r²SCAN ΔSCF on r²SCAN+rVV10 geometries predicts that a Sb atom (in C8H23OSb2Si2; bonded to O and Sb, and to O of the surface) of the adsorbed product of the step O-Sb(OEt)2* + Sb(SiMe3)3 → O-Sb(OEt)(Sb(SiMe3)2)* + SiMe3(OEt) (earlier: Sb(OEt)3 binds at O-H and loses OEt as EtOH) on α-cristobalite SiO2(101) slab with single (Q3) silanols at a coverage of 4.9 nm⁻² (coverage 0.61 per nm²) (remark: not checked against measurements; the product may have lower forms) has an initial-state part of the Sb 3d5/2 shift (relative to Sb bonded to 3 O in gaseous Sb(OEt)3) of 0.85 eV.
r2SCAN gives (Y, W):Hf0.5Zr0.5O2, antipolar orthorhombic Pbca, Y/(all cations) = 6.25%, W/(all cations) = 3.12% (stress-free, one quasi-random Zr15Hf14Y2WO64 cell) (remark: not checked against measurements) an energy relative to the polar Pca21 phase of -12.2 meV per formula unit.
LAK on r²SCAN geometries predicts that a Zn atom (bonded to 4 O; to 5 O without the defect; 3.56 Å from the defect) at interstitial H (charge -1; as H on metal; nearest metals Zn at 1.6 Å, Ga at 1.7 Å, Ga at 3.2 Å, Ga at 3.5 Å and Zn at 3.6 Å) in amorphous In-Ga-Zn oxide (In:Ga:Zn = 2:3:1) (remark: such values missed their lab check; a learned potential made the glass; usually not the lowest form at this charge) has a quadrupole coupling C_Q of ⁶⁷Zn of 26.6 MHz.
r²SCAN ΔSCF on r²SCAN+rVV10 geometries gives a Si atom (in C2H6ClSi; bonded to 2 C and Cl, and to O of the surface) of reacted SiMe2Cl2 (split into C2H6ClSi (on O) and Cl (on Hf)) on a-HfO2 (6.7 OH/nm²) (coverage 0.84 per nm²) (remark: not checked against measurements; one small patch, and a learned potential made the glass; other products may be lower) a core-level Si 2p3/2 binding-energy shift (relative to Si bonded to 2 C and 2 Cl in gaseous SiMe2Cl2) of -1.89 eV, an initial-state part of the Si 2p3/2 shift (relative to Si bonded to 2 C and 2 Cl in gaseous SiMe2Cl2) of -1.09 eV and a final-state (screening) part of the Si 2p3/2 shift (relative to Si bonded to 2 C and 2 Cl in gaseous SiMe2Cl2) of -0.80 eV.
HSE06-D3(BJ)//r²SCAN+rVV10 gives the etch step (*Ge)2(*GeI)GeI + Br(g) → (*Ge)2GeIBr + *GeI• (Br• breaking the Ge-Ge dimer bond) on dimer-reconstructed Ge(100)-(2×1) surface with each dimer atom capped by one I (1.28 nm² cell) (remark: not checked against measurements; a ligand bridges two atoms, which the equation doesn't show; its electronic state is in doubt; without the halogen atom's spin-orbit coupling) a reaction energy (from the separated reactants to the product) of -0.45 eV.
LAK on r²SCAN+rVV10 geometries predicts that Te-substituted 2H-MoS2 (P63/mmc, 2.08% of S replaced, N_Te = 7.7×10²⁰ cm⁻³) (bulk layered crystal, periodic array of neutral dopants, at the undoped r2SCAN+rVV10 lattice, no spin-orbit coupling) (remark: not checked against measurements) has a dopant scattering potential for electrons (rms matrix element times cell volume, between states 1.32 Å⁻¹ apart and 0.00 eV from the band edge) of 62 eV Å³.
r2SCAN gives a Ga atom (with a share of the trapped electrons; neighbours O at 1.88, 1.99, 2.09 and 2.12 Å; nearest metal Ga at 2.52 Å; 2.5 Å from the defect) at interstitial H (charge -1; as a hydroxyl; nearest metals Ga at 2.4 Å, Ga at 2.5 Å, Ga at 2.6 Å, Ga at 2.8 Å and Zn at 3.0 Å) in amorphous GaZnO_x (Ga/Zn = 2/1) (remark: such values missed their lab check; a learned potential made the glass; metals trap two of the electrons; includes a lasting rearrangement of the glass) a quadrupole coupling C_Q of ⁷¹Ga of -22.8 MHz and a field-gradient asymmetry η of 0.38.
PBEsol on HSE06 geometries gives a defect pair of a tin dopant on a zinc site and a magnesium dopant on a zinc site in ZnO (charge +1, spin 1/2, about Cs symmetry, nucleus: Mg with 4 O at 1.94 to 2.02 Å, part of the defect, 3.3 Å from the atom with the most spin) (remark: probably depends on the cell's size) a quadrupole coupling eQVzz/h of ²⁵Mg of 7.54 MHz and a net spin on the atom (in its Voronoi cell) of 0.005 electrons.
r²SCAN on HSE06 geometries predicts that a gold dopant on an indium site in c-In2O3 (charge +1, spin 1/2, on the In site with 6 O at a mean 2.18 Å, about Ci symmetry, nucleus: In with 6 O at 2.12 to 2.28 Å, 3.38 Å from the atom with the most spin, mean of 2 alike) (remark: this charge is never the stable one) has a quadrupole coupling eQVzz/h of ¹¹⁵In of 171 MHz and a net spin on the atom (in its Voronoi cell) of -0.002 electrons.
r2SCAN gives vanadium (V, which isn't a vacancy) on Al's site in Al8SbAs7 (F-43m) (an ordered alloy, on the 16e site with 3 As + 1 Sb neighbours at a mean 2.49 Å) a unpaired electrons (charge +1) of 1, a unpaired electrons (charge 0) of 2, a local moment on the V atom (charge +1, in its PAW sphere) of 1.38 μB and a local moment on the V atom (charge 0, in its PAW sphere) of 1.99 μB.
CCSD(T)//ωB97X-D3(BJ) gives gaseous AlCl(NMe2)2 (name: chlorobis(dimethylamido)aluminium) (remark: not checked against measurements) an adiabatic ionization energy of 8.01 eV, an adiabatic electron affinity of 0.22 eV and an anion vertical detachment energy of 1.45 eV.
RPBE//rev-vdW-DF2 predicts that the elementary step NiCl2* → NiCl* + Cl* on δ-phase Ni2Si(100) in the b < a < c axis setting (Ni termination) with I pre-adsorbed at 5.7 per nm² (1.05 nm² cell) (remark: the barrier may be too low, as DFT didn't follow the whole path) has a reverse activation barrier from the separately adsorbed products of 0.88 eV, an energy of the transition state relative to the gas-phase reactant of -0.86 eV and an energy of the transition state less that on the clean surface, both relative to the gas of 1.66 eV.
ωB97X-D3(BJ) predicts that the SnCl2 + Al(C2H5)3 → Sn(C2H5)Cl + Al(C2H5)2Cl TS (ligand exchange, gas phase) (singlet path, step 2 of 2) has a Sn-Cl distance (bond that the reaction breaks) of 2.75 Å, a Sn-Cl Mayer bond order (bond that the reaction breaks) of 0.35, a Al-C distance (bond that the reaction breaks) of 3.04 Å, a Al-C Mayer bond order (bond that the reaction breaks) of 0.09, a Sn-C distance (bond that the reaction forms) of 2.20 Å and a Sn-C Mayer bond order (bond that the reaction forms) of 0.93.
PBEsol predicts that an adsorbed Co monomer on a pseudomorphic Rh double layer on Cu(111) (remark: not checked against measurements; a lower route may have been missed; probably depends on the cell's size; the added element's arrangement is assumed) has a hopping diffusion barrier in the second easiest direction of 0.525 eV and a barrier for exchange with a surface atom of 0.874 eV.
LC-ωPBE-D3(BJ)/SMD//B3LYP-D4 with no outer waters gives the aqueous conversion of [Fe(C4H5O6)(H2O)4]⁺ (octahedral, quintet, ligand bound by 1 alcohol OH and 1 carboxyl O, protonated at alcohol O, carboxyl O and coordinated alcohol O) to [Fe(C4H5O6)(H2O)5]⁺ (octahedral, quintet, ligand bound by 1 carboxyl O, protonated at alcohol O ×2 and carboxyl O) (balanced by liquid water; ligand, in any protonation state: L-tartrate) (remark: not checked against measurements) a standard Gibbs energy change at 25 °C of 8.6 kJ/mol.
r2SCAN gives a rhenium dopant on an aluminum site in corundum (Al2O3) (net spin 2 μB at charge 0 and 1 μB at charge -1) (remark: a lower electronic state was found; the carrier changes its orbital on the way; from an extrapolated curve; such barriers missed their lab check, and real ones can be far lower) a classical capture barrier from the configuration-coordinate curves (electron capture at charge 0) of 0.13 eV.